Simulation summary

Calculations on the reaction HfCl4 → HfCl3* + Cl* at a full inhibitor layer of benzotriazole (bound by benzotriazole → C6H5N3*; 1.9 per nm²), less one molecule per cell, on bare Ru(0001) (1.57 nm² cell) with rev-vdW-DF2//r2SCAN+rVV10 (remark: not checked against measurements) yield an apparent barrier (transition state vs. separated reactants) of -2.57 eV, a transition-state energy relative to the adsorbed state of 0.06 eV, an increase in TS energy caused by the inhibitor, relative to the uninhibited surface, each at its best site of -0.25 eV and a reaction energy with the products still adsorbed, referenced to the separated reactants of -2.61 eV.